Calculated properties

compound  space group  method  result
YZrRu2  P4/mmm, No. 123  r2SCAN  reflectance (450 nm) 41 %; reflectance (550 nm) 45 %; reflectance (633 nm) 52 %; reflectance (650 nm) 53 %
perovskite CaRhO3  -  r2SCAN  magnetisation 0.21 T; spin polarisation at Fermi level -100 %
C16H18Cl2N2O10Pd  P-1, No. 2  r2SCAN+rVV10  nearest neighbours (H–Cl) 2.08 Å
Cs2HgPuBr6  Pmmn, No. 59  r2SCAN+U  mean Bader basin volume (Cs) 40.8 Å³; mean Bader basin volume (Hg) 43.7 Å³; mean Bader basin volume (Pu) 19.2 Å³; mean Bader basin volume (Br) 41.3 Å³